Calculated properties

crystal & system & method & remark & peak cross-section of the O K-edge absorption (1st of 2 peaks) [Mb] & peak cross-section of the O K-edge absorption (2nd of 2 peaks) [Mb] \\
\hline
amorphous InGaZnO4 of low density (5.24 g/cm³) & O atom (neighbours Ga at 1.90 Å (which has 4 O), Ga at 1.95 Å (4 O), Zn at 2.11 Å (4 O), In at 2.27 Å (6 O)), defect-free, quenched sample 6, 1 eV broadening, energy scale calibrated to ZnO's measured peak & r2SCAN with a full core hole & not checked against measurements; a learned potential made the glass & 1.16 & 1.42 \\